Formula, Space group, Method, V/N [Å^3/atom]
In14NiGe6S28, No. 2, r2SCANh, 22.6
Sn2HoLiTe4, No. 65, r2SCAN meta-GGA, 30.9